Relaxed structures from a DFT study of interstitial H near the interface of Al2O3 on Ge(001)

They can include metastable forms and reference structures, such as a clean host or a free molecule. Learned potentials proposed many of the starting structures, and made any amorphous part.

A periodic cell (Al52Ge96H5O90, net moment 1 μB), relaxed in r2SCAN:
243
Lattice="11.3521 0 0 0 11.3521 0 0.9681 0.4424 29.8057" pbc="T T T"
O 8.533 8.778 0.074
Ge 5.09 10.58 0.417
Ge 2.099 2.008 0.517
Ge 4.411 4.259 0.468
Ge 7.482 1.446 0.745
Ge 10.615 4.888 0.782
Ge 1.093 6.549 0.829
Ge 7.479 7.463 0.836
Ge 9.909 9.678 0.931
Ge 3.369 0.317 1.837
Ge 0.319 3.023 1.928
Ge 5.951 2.954 1.932
Ge 3.095 5.745 1.969
Ge 5.844 8.803 1.987
Ge 8.851 5.862 2.114
Ge 0.273 8.461 2.128
Ge 8.811 0.079 2.218
Ge 1.791 10.134 3.242
Ge 10.313 1.57 3.423
Ge 7.346 4.412 3.379
Ge 4.479 7.26 3.351
Ge 4.62 1.583 3.494
Ge 1.768 4.309 3.475
Ge 7.347 10.01 3.55
Ge 10.188 7.227 3.652
Ge 0.377 0.128 4.795
Ge 8.793 2.967 4.794
Ge 5.937 5.847 4.792
Ge 3.079 8.664 4.781
Ge 5.976 0.13 4.913
Ge 3.162 2.94 4.912
Ge 0.319 5.742 4.891
Ge 8.774 8.655 4.992
Ge 1.737 1.519 6.306
Ge 7.411 1.563 6.287
Ge 4.561 4.42 6.266
Ge 10.211 4.353 6.267
Ge 1.703 7.236 6.265
Ge 7.344 7.198 6.316
Ge 4.517 10.044 6.252
Ge 10.26 10.109 6.272
Ge 8.829 0.147 7.698
Ge 0.274 2.945 7.687
Ge 5.965 2.98 7.679
Ge 3.123 5.81 7.676
Ge 8.803 5.778 7.688
Ge 0.27 8.634 7.679
Ge 5.93 8.648 7.693
Ge 3.142 11.447 7.708
Ge 4.557 1.542 9.116
Ge 10.229 1.551 9.133
Ge 1.7 4.385 9.101
Ge 7.397 4.367 9.105
Ge 4.524 7.227 9.1
Ge 10.203 7.214 9.122
Ge 1.693 10.045 9.09
Ge 7.381 10.066 9.102
Ge 3.073 2.915 10.514
Ge 8.794 2.953 10.54
Ge 5.975 5.813 10.466
Ge 11.637 5.798 10.543
Ge 3.087 8.628 10.499
Ge 8.77 8.63 10.533
Ge 5.997 11.501 10.546
Ge 11.662 11.478 10.506
Ge 4.545 4.378 11.816
Ge 4.497 10.068 11.873
Ge 10.213 10.099 11.887
Ge 1.672 1.509 12.014
Ge 7.424 1.551 12.018
Ge 10.239 4.335 11.954
Ge 7.334 7.202 11.957
Ge 1.685 7.259 11.973
Ge 5.92 3.032 13.306
Ge 3.158 5.761 13.251
Ge 8.806 5.762 13.319
Ge 5.849 8.651 13.298
Ge 11.608 8.753 13.355
Ge 3.123 11.415 13.39
Ge 8.931 11.496 13.419
Ge 11.53 2.848 13.459
Ge 1.782 4.299 14.635
Ge 7.328 10.075 14.602
Ge 4.636 1.479 14.717
Ge 4.457 7.192 14.75
Ge 10.172 7.287 14.676
Ge 7.442 4.304 14.779
Ge 1.633 10.14 14.921
Ge 10.113 1.605 15.154
Ge 11.738 5.861 15.825
Ge 6.428 0.481 15.98
Ge 6.242 6.04 15.977
Ge 8.542 8.563 16.016
Ge 3.091 2.777 16.09
Ge 2.761 8.342 16.148
Ge 7.937 2.443 16.36
Ge 0.556 0.419 16.564
O 7.44 7.23 16.676
O 1.462 7.048 16.825
H 11.019 5.172 16.999
O 1.759 1.89 17.087
O 6.362 3.122 17.382
O 9.093 9.481 17.373
H 5.899 11.485 17.359
O 3.561 9.099 17.475
O 3.563 3.537 17.64
O 5.756 5.835 17.712
O 8.696 2.31 18.06
O 11.703 10.993 18.096
O 6.471 9.153 18.196
Al 5.236 4.208 18.378
Al 6.594 7.335 18.517
Al 1.838 3.128 18.556
Al 0.973 6.751 18.574
Al 4.774 9.165 18.678
O 1.665 5.078 18.812
Al 7.038 2.406 18.971
O 11.408 3.045 18.974
Al 8.325 9.364 18.971
O 1.254 8.308 19.211
O 5.754 1.291 19.251
O 10.734 6.199 19.324
O 8.124 7.565 19.384
Al 11.683 9.768 19.381
Al 9.864 2.212 19.517
O 5.06 7.667 19.567
O 6.619 3.953 19.733
O 4.358 4.754 19.819
O 10.042 9.164 19.831
O 4.444 10.381 19.923
Al 11.201 4.572 20.017
O 7.692 10.648 20.046
O 2.478 3.001 20.222
Al 6.007 11.285 20.213
O 8.099 1.874 20.344
Al 2.7 4.917 20.32
Al 9.769 7.432 20.302
O 10.261 0.688 20.551
O 9.765 3.731 20.67
O 1.345 10.685 20.706
Al 5.613 4.415 21.118
O 2.96 6.568 21.064
Al 3.085 10.465 21.082
O 1.05 4.972 21.284
Al 4.526 7.489 21.252
Al 8.549 11.664 21.324
Al 8.399 3.116 21.585
Al 11.614 0.437 21.652
O 5.645 6.109 21.698
O 11.167 7.402 21.697
O 8.771 6.985 21.812
Al 2.722 2.384 21.863
Al 1.396 6.634 21.889
O 3.434 0.643 22.019
O 3.503 8.984 22.007
O 6.241 11.497 21.997
O 4.568 3.284 22.055
O 6.231 8.5 22.101
O 0.962 1.89 22.331
O 7.261 4.195 22.347
Al 7.067 6.967 22.267
O 8.828 1.666 22.564
O 8.484 10.351 22.677
Al 10.046 7.134 23.026
Al 4.889 0.59 23.064
Al 6.737 9.87 23.084
O 11.259 10.901 23.177
O 2.578 3.249 23.495
O 1.731 6.745 23.553
Al 4.3 3.456 23.798
Al 3.83 9.06 23.764
O 7.384 6.426 23.942
Al 9.739 10.255 23.947
O 5.097 10.369 23.882
Al 0.904 2.695 24.042
Al 7.105 4.572 24.094
O 10.395 5.82 24.201
O 10.023 8.48 24.167
O 4.83 1.827 24.312
Al 8.894 1.839 24.266
O 10.301 2.914 24.433
O 4.431 7.599 24.394
O 5.303 4.759 24.535
O 7.394 2.731 24.584
O 2.577 10.033 24.648
Al 1.039 10.928 24.576
Al 0.802 5.949 24.685
O 7.143 9.113 24.812
O 9.082 11.581 25.03
O 1.312 1.248 25.073
O 0.868 4.264 25.154
Al 9.944 4.452 25.341
Al 4.896 6.338 25.438
Al 7.629 7.457 25.353
O 11.238 10.068 25.643
O 8.165 4.7 25.659
Al 10.713 8.235 25.917
Al 5.175 1.471 26.05
O 12.03 6.993 26.105
Al 6.401 9.946 26.239
O 6.576 11.714 26.154
Al 7.333 3.22 26.324
O 9.04 7.624 26.379
Al 3.243 10.174 26.37
O 3.714 0.61 26.472
O 6.34 6.882 26.462
O 2.716 3.131 26.693
O 3.749 5.905 26.713
Al 8.335 11.659 26.693
Al 2.103 1.465 26.799
O 5.705 2.945 26.829
O 8.572 2.12 26.932
Al 0.922 3.883 26.923
O 4.866 9.602 26.935
O 10.444 4.196 27.031
O 2.719 8.551 26.979
Al 2.123 6.874 27.274
O 7.913 9.941 27.292
O 1.702 11.002 27.256
O 11.831 2.205 27.43
Al 11.356 10.435 27.469
Al 3.42 4.405 27.635
O 10.721 8.816 27.665
O 9.928 11.567 27.709
Al 10.114 2.563 27.779
O 1.739 5.136 27.857
Al 8.975 8.628 27.928
Al 6.401 6.826 28.276
Al 3.872 8.632 28.441
H 9.665 11.533 28.64
O 6.289 5.192 28.87
O 8.005 7.463 28.898
H 5.627 10.527 28.866
O 2.535 1.431 28.971
O 2.539 7.355 28.981
O 5.241 7.791 29.042
Al 2.15 11.088 29.037
H 11.013 5.09 29.205
O 3.966 3.838 29.313
O 11.78 10.744 29.308
O 9.625 2.574 29.447
O 3.332 9.971 29.44
O 7.463 0.689 29.641

A periodic cell (Al52Ge96H5O90, charge -1), relaxed in r2SCAN:
243
Lattice="11.3521 0 0 0 11.3521 0 0.9681 0.4424 29.8057" pbc="T T T"
O 8.543 8.767 0.073
Ge 4.43 4.286 0.417
Ge 5.084 10.606 0.426
Ge 2.17 2.042 0.465
Ge 7.475 1.503 0.697
Ge 10.603 4.87 0.741
Ge 10.082 9.416 0.742
Ge 1.112 6.502 0.793
Ge 7.462 7.443 0.829
H 9.555 10.762 1.528
Ge 3.354 0.33 1.827
Ge 0.321 2.993 1.853
Ge 5.927 2.975 1.894
Ge 3.106 5.727 1.944
Ge 5.823 8.8 1.965
Ge 8.841 5.836 2.091
Ge 0.373 8.384 2.194
Ge 8.597 0.357 2.501
Ge 4.465 7.26 3.342
Ge 1.809 10.167 3.259
Ge 1.748 4.29 3.436
Ge 7.316 4.412 3.367
Ge 4.622 1.585 3.48
Ge 10.351 1.678 3.505
Ge 10.161 7.204 3.64
Ge 7.298 9.973 3.583
Ge 0.361 0.128 4.811
Ge 8.738 2.993 4.82
Ge 5.916 5.846 4.787
Ge 3.042 8.636 4.773
Ge 5.934 0.123 4.931
Ge 3.149 2.938 4.894
Ge 0.3 5.717 4.877
Ge 8.774 8.646 5.001
Ge 1.73 1.525 6.313
Ge 7.38 1.557 6.3
Ge 4.54 4.415 6.262
Ge 10.179 4.364 6.282
Ge 1.679 7.214 6.265
Ge 7.323 7.196 6.318
Ge 4.468 10.03 6.258
Ge 10.249 10.111 6.286
Ge 8.803 0.14 7.704
Ge 11.6 2.942 7.687
Ge 5.929 2.974 7.686
Ge 3.099 5.794 7.678
Ge 8.776 5.786 7.707
Ge 5.903 8.646 7.693
Ge 11.6 8.619 7.68
Ge 3.114 11.444 7.723
Ge 4.532 1.54 9.129
Ge 10.207 1.543 9.137
Ge 1.676 4.378 9.107
Ge 7.367 4.362 9.111
Ge 4.501 7.216 9.1
Ge 10.181 7.217 9.138
Ge 1.663 10.036 9.098
Ge 7.355 10.062 9.108
Ge 3.037 2.901 10.519
Ge 8.771 2.948 10.542
Ge 5.946 5.806 10.474
Ge 11.614 5.79 10.547
Ge 3.066 8.621 10.501
Ge 8.739 8.625 10.539
Ge 11.634 11.469 10.517
Ge 5.972 11.495 10.551
Ge 4.513 4.368 11.818
Ge 4.474 10.061 11.878
Ge 10.182 10.093 11.897
Ge 1.646 1.503 12.027
Ge 7.4 1.546 12.023
Ge 10.216 4.33 11.958
Ge 7.309 7.198 11.964
Ge 1.663 7.253 11.977
Ge 5.894 3.028 13.307
Ge 3.133 5.754 13.257
Ge 8.779 5.754 13.318
Ge 5.822 8.643 13.302
Ge 11.586 8.747 13.358
Ge 3.097 11.406 13.393
Ge 8.903 11.491 13.43
Ge 11.5 2.839 13.466
Ge 1.754 4.292 14.64
Ge 7.297 10.069 14.611
Ge 4.614 1.471 14.717
Ge 10.151 7.277 14.674
Ge 7.424 4.295 14.779
Ge 4.436 7.184 14.756
Ge 1.615 10.133 14.926
Ge 10.09 1.601 15.164
Ge 11.709 5.851 15.834
Ge 6.399 0.475 15.99
Ge 6.228 6.034 15.977
Ge 8.526 8.557 16.013
Ge 3.074 2.775 16.089
Ge 2.74 8.333 16.153
Ge 7.922 2.434 16.363
Ge 0.54 0.415 16.567
O 7.433 7.219 16.675
O 1.433 7.04 16.83
H 10.991 5.162 17.007
O 1.746 1.888 17.092
O 6.355 3.13 17.38
O 9.09 9.472 17.367
H 5.845 11.473 17.357
O 3.551 9.095 17.473
O 3.553 3.538 17.636
O 5.742 5.838 17.712
O 8.689 2.318 18.061
O 11.692 10.986 18.096
O 6.466 9.148 18.185
Al 5.227 4.211 18.381
Al 6.587 7.335 18.519
Al 1.83 3.131 18.558
Al 0.965 6.749 18.582
Al 4.771 9.168 18.671
O 1.66 5.079 18.814
Al 7.035 2.42 18.973
O 11.401 3.048 18.977
Al 8.33 9.362 18.969
O 5.75 1.304 19.244
O 1.255 8.307 19.21
O 10.729 6.198 19.329
O 8.12 7.566 19.383
Al 11.684 9.766 19.384
Al 9.853 2.217 19.522
O 5.051 7.673 19.565
O 6.61 3.967 19.728
O 4.352 4.765 19.819
O 10.044 9.158 19.829
O 4.449 10.394 19.906
Al 11.196 4.572 20.023
O 7.697 10.658 20.024
O 2.48 3.003 20.216
Al 6.013 11.295 20.199
O 8.092 1.887 20.343
Al 2.696 4.918 20.324
Al 9.767 7.43 20.312
O 10.252 0.696 20.546
O 9.759 3.737 20.673
O 1.351 10.697 20.69
Al 5.614 4.429 21.122
O 2.951 6.567 21.073
Al 3.092 10.48 21.069
Al 4.516 7.492 21.25
Al 8.533 0.318 21.331
O 1.048 4.964 21.285
Al 11.613 0.448 21.637
Al 8.394 3.124 21.593
O 5.645 6.126 21.692
O 11.163 7.388 21.709
O 8.77 6.973 21.808
Al 2.725 2.392 21.862
Al 1.39 6.62 21.909
O 3.45 0.655 22.005
O 3.511 8.994 21.984
O 6.269 11.522 21.976
O 4.563 3.3 22.051
O 6.251 8.518 22.096
O 0.966 1.899 22.313
O 7.258 4.213 22.342
Al 7.067 6.979 22.269
O 8.81 1.675 22.562
O 8.502 10.347 22.661
Al 4.914 0.611 23.044
Al 10.034 7.115 23.041
Al 6.764 9.876 23.092
O 11.271 10.9 23.146
O 2.576 3.26 23.486
O 1.725 6.722 23.571
Al 3.858 9.081 23.736
Al 4.298 3.471 23.8
O 7.397 6.446 23.941
O 5.118 10.388 23.853
Al 0.898 2.702 24.036
Al 9.757 10.262 23.953
Al 7.122 4.587 24.1
O 10.384 5.802 24.217
O 10.002 8.471 24.164
O 4.852 1.844 24.291
Al 8.878 1.839 24.269
O 4.454 7.611 24.344
O 10.302 2.899 24.415
O 5.312 4.782 24.511
Al 1.058 10.93 24.542
O 7.398 2.766 24.589
O 2.6 10.037 24.615
Al 12.133 5.943 24.706
O 7.157 9.135 24.819
O 1.325 1.249 25.043
O 9.047 11.58 24.993
O 0.858 4.257 25.164
Al 9.957 4.408 25.381
Al 4.921 6.364 25.404
Al 7.663 7.482 25.352
O 11.247 10.068 25.575
O 8.178 4.727 25.668
Al 10.731 8.273 25.924
Al 5.208 1.492 26.033
O 12.025 7.004 26.119
O 6.607 0.398 26.167
Al 7.336 3.257 26.346
Al 6.445 9.995 26.255
Al 3.271 10.172 26.338
O 3.754 0.603 26.425
O 6.359 6.899 26.442
O 9.062 7.656 26.397
O 2.776 3.132 26.597
Al 2.158 1.472 26.748
O 3.773 5.924 26.671
Al 8.424 11.694 26.741
O 5.681 2.999 26.801
Al 0.92 3.858 26.942
O 2.77 8.535 26.936
O 4.901 9.611 26.927
O 8.522 2.157 26.968
O 10.459 4.058 27.044
Al 2.149 6.867 27.247
O 1.732 11.003 27.202
O 7.94 9.98 27.31
Al 11.311 10.58 27.407
O 11.968 2.189 27.487
Al 3.473 4.392 27.547
O 10.032 11.751 27.559
O 10.732 8.919 27.652
Al 10.174 2.278 27.785
O 1.784 5.122 27.823
Al 8.997 8.684 27.929
Al 6.429 6.835 28.248
Al 3.897 8.631 28.406
O 2.673 1.42 28.932
O 6.376 5.207 28.861
O 8.013 7.5 28.882
H 5.648 10.535 28.873
O 2.518 7.382 28.955
O 5.238 7.756 29.025
Al 2.211 11.097 28.97
O 4.025 3.881 29.229
H 11.001 5.101 29.157
O 11.847 10.758 29.271
O 3.358 9.958 29.417
O 9.697 2.563 29.476
O 7.459 0.7 29.681

A periodic cell (Al52Ge96H5O90, charge -1), relaxed in r2SCAN:
243
Lattice="11.3521 0 0 0 11.3521 0 0.9681 0.4424 29.8057" pbc="T T T"
Ge 2.084 1.932 0.542
Ge 4.382 4.273 0.5
O 9.155 8.011 0.538
Ge 5.046 10.555 0.461
Ge 9.513 9.809 0.63
Ge 7.471 1.444 0.73
Ge 10.638 4.901 0.801
Ge 1.035 6.674 0.874
Ge 7.567 7.272 0.867
Ge 3.358 0.265 1.924
Ge 0.358 3.047 1.945
Ge 5.969 2.959 1.936
Ge 5.988 8.796 1.946
Ge 3.073 5.809 1.952
Ge 0.127 8.683 1.974
Ge 8.85 5.705 2.221
Ge 8.81 0.114 2.252
Ge 1.784 10.051 3.248
Ge 4.565 7.267 3.307
Ge 10.357 1.561 3.429
Ge 4.65 1.58 3.496
Ge 1.812 4.335 3.477
Ge 7.355 4.31 3.475
Ge 10.233 7.265 3.553
Ge 7.389 10.02 3.575
Ge 0.433 0.112 4.792
Ge 0.335 5.777 4.848
Ge 5.978 5.843 4.801
Ge 3.172 8.675 4.769
Ge 6.004 0.129 4.924
Ge 3.196 2.946 4.91
Ge 8.854 2.925 4.855
Ge 8.828 8.632 4.97
Ge 1.751 7.239 6.225
Ge 1.768 1.524 6.3
Ge 7.449 1.528 6.313
Ge 4.593 4.423 6.268
Ge 10.262 4.379 6.263
Ge 7.388 7.205 6.31
Ge 4.561 10.049 6.27
Ge 10.294 10.1 6.257
Ge 8.877 0.126 7.715
Ge 0.314 2.958 7.678
Ge 6.013 2.987 7.679
Ge 3.156 5.825 7.671
Ge 8.842 5.786 7.684
Ge 0.323 8.64 7.661
Ge 5.979 8.652 7.695
Ge 3.175 11.455 7.705
Ge 4.596 1.545 9.106
Ge 10.269 1.562 9.125
Ge 1.735 4.391 9.094
Ge 7.442 4.376 9.102
Ge 4.562 7.237 9.095
Ge 10.249 7.221 9.108
Ge 1.731 10.051 9.084
Ge 7.421 10.056 9.112
Ge 6.039 0.156 10.543
Ge 3.121 2.93 10.511
Ge 8.831 2.958 10.536
Ge 6.014 5.82 10.46
Ge 11.677 5.807 10.537
Ge 3.124 8.637 10.495
Ge 8.82 8.632 10.536
Ge 0.348 11.486 10.496
Ge 4.586 4.391 11.815
Ge 10.275 4.343 11.946
Ge 4.533 10.075 11.866
Ge 10.254 10.11 11.88
Ge 1.711 1.516 11.999
Ge 7.46 1.56 12.015
Ge 7.374 7.204 11.951
Ge 1.72 7.268 11.967
Ge 3.196 5.775 13.245
Ge 5.953 3.038 13.304
Ge 8.847 5.772 13.32
Ge 5.89 8.664 13.292
Ge 11.642 8.762 13.345
Ge 11.573 2.858 13.448
Ge 3.162 11.427 13.386
Ge 8.973 11.508 13.409
Ge 1.819 4.31 14.625
Ge 7.372 10.088 14.591
Ge 4.666 1.489 14.721
Ge 4.487 7.21 14.743
Ge 10.208 7.303 14.678
Ge 7.465 4.325 14.769
Ge 1.654 10.155 14.906
Ge 10.14 1.623 15.137
Ge 11.779 5.875 15.816
Ge 6.47 0.493 15.968
Ge 6.268 6.058 15.974
Ge 8.568 8.573 16.017
Ge 3.115 2.787 16.088
Ge 2.784 8.362 16.138
Ge 7.949 2.474 16.348
Ge 0.574 0.435 16.552
O 7.469 7.24 16.669
O 1.503 7.058 16.817
H 11.056 5.181 16.984
O 1.774 1.907 17.078
O 6.368 3.139 17.356
O 9.098 9.501 17.373
H 5.974 11.512 17.363
O 3.572 9.139 17.457
O 3.577 3.552 17.632
O 5.771 5.851 17.703
O 8.702 2.33 18.04
O 11.706 11 18.073
O 6.466 9.155 18.183
Al 5.241 4.224 18.374
Al 6.588 7.349 18.526
Al 1.839 3.145 18.552
Al 0.988 6.76 18.573
Al 4.773 9.181 18.675
O 1.678 5.088 18.8
Al 7.038 2.414 18.952
O 11.406 3.058 18.96
Al 8.333 9.372 18.973
O 5.757 1.29 19.212
O 1.26 8.327 19.182
O 10.742 6.208 19.309
O 8.125 7.576 19.379
Al 11.687 9.781 19.37
Al 9.861 2.222 19.511
O 5.04 7.678 19.555
O 6.6 3.954 19.711
O 4.354 4.771 19.806
O 10.05 9.166 19.824
O 4.441 10.396 19.916
Al 11.194 4.579 20.012
O 7.687 10.662 20.023
O 2.481 3.005 20.208
Al 6.003 11.302 20.205
O 8.097 1.886 20.32
Al 2.701 4.921 20.322
Al 9.779 7.435 20.308
O 10.255 0.696 20.53
O 9.756 3.741 20.656
O 1.345 10.698 20.683
Al 5.609 4.42 21.115
O 2.947 6.569 21.078
Al 3.081 10.475 21.08
Al 8.54 0.315 21.32
O 1.049 4.961 21.27
Al 4.516 7.501 21.251
Al 11.607 0.446 21.638
Al 8.39 3.121 21.577
O 5.64 6.122 21.667
O 11.161 7.374 21.697
O 8.769 6.97 21.794
Al 2.702 2.393 21.861
Al 1.387 6.607 21.92
O 3.428 0.655 22.006
O 4.544 3.304 22.049
O 3.495 8.99 21.997
O 6.239 11.521 21.98
O 6.225 8.51 22.067
Al 7.061 6.976 22.238
O 0.945 1.904 22.306
O 7.238 4.206 22.309
O 8.801 1.674 22.546
O 8.486 10.332 22.631
Al 10.031 7.101 23.034
Al 4.883 0.601 23.057
Al 6.739 9.87 23.068
O 11.256 10.897 23.141
O 2.549 3.261 23.481
O 1.696 6.705 23.586
Al 4.268 3.465 23.8
Al 3.826 9.063 23.762
O 7.36 6.427 23.904
Al 9.737 10.251 23.932
O 5.091 10.372 23.85
Al 0.873 2.7 24.044
Al 7.079 4.58 24.069
O 10 8.466 24.136
O 10.367 5.787 24.212
O 4.793 1.832 24.301
Al 8.839 1.842 24.26
O 10.267 2.902 24.406
O 4.417 7.587 24.371
O 7.342 2.764 24.541
O 5.275 4.776 24.509
O 2.564 10.018 24.633
Al 1.027 10.919 24.557
Al 12.11 5.926 24.729
O 7.108 9.108 24.78
O 8.988 11.563 24.945
O 1.293 1.242 25.043
O 0.852 4.24 25.18
Al 7.578 7.449 25.316
Al 9.903 4.406 25.377
Al 4.859 6.334 25.443
O 8.123 4.717 25.64
O 11.206 10.053 25.571
Al 10.697 8.262 25.907
Al 5.134 1.481 26.049
O 6.541 0.389 26.132
O 11.983 6.986 26.144
Al 6.36 9.984 26.197
Al 7.27 3.248 26.305
O 9.01 7.588 26.309
Al 3.2 10.148 26.375
O 3.692 0.585 26.454
O 6.314 6.878 26.456
O 2.738 3.099 26.668
O 3.737 5.874 26.727
Al 8.357 11.681 26.683
Al 2.093 1.443 26.77
O 5.627 2.991 26.797
O 8.471 2.151 26.883
O 4.839 9.587 26.897
Al 12.227 3.842 26.962
O 10.412 4.056 27.031
O 2.707 8.504 26.973
O 7.86 9.951 27.24
O 1.664 10.976 27.207
Al 2.103 6.833 27.303
Al 11.224 10.573 27.425
O 9.96 0.411 27.478
O 11.904 2.173 27.483
Al 3.426 4.349 27.639
O 10.579 8.927 27.632
Al 10.102 2.269 27.75
Al 8.871 8.604 27.781
O 1.735 5.09 27.869
Al 6.383 6.837 28.279
Al 3.839 8.605 28.439
O 6.248 5.208 28.892
O 7.999 7.509 28.878
H 5.577 10.496 28.915
O 2.561 1.361 29.006
O 2.538 7.31 29.001
O 5.233 7.81 29.045
Al 2.075 11.038 29.006
H 10.998 5.046 29.25
O 11.713 10.775 29.236
O 9.587 2.559 29.42
O 3.958 3.768 29.371
O 3.279 9.942 29.416
H 9.208 10.497 29.532
O 7.265 0.815 29.702
